crystal & symmetry & functional & energy relative to the composition-weighted average of NaF and NaH in their Fm-3m forms [meV atom⁻¹] \\
\hline
cubic Na$_4$HF$_3$ & Pm-3m & PBE & 2.648 \\